Formula & System & Method & Remark & Result \\
\hline
the reaction Ru(C6H6)(chd)* → Ru(cyclo[CH2CHCHCHCHCH])(C6H6)* + H* on Ru(0001) precovered with 5.0 O per nm² & 1.59 nm² cell, chd: 1,3-cyclohexadiene & rev-vdW-DF2 & this method missed its lab check on clean surfaces' barriers & activation barrier from the adsorbed reactant 1.37 eV; energy of the transition state less that on the clean surface, both relative to the gas 0.25 eV \\
MoO(OH)I$_{2}$* → MoOI$_{2}$* + OH* on Mo(111) & - & optB88-vdW//rev-vdW-DF2 & the same calculation in rev-vdW-DF2 missed its lab check; the barrier may be far too high, as the path may not begin at the reactant's lowest pose; only an estimate, as no saddle converged & activation barrier from the adsorbed reactant 0.94 eV \\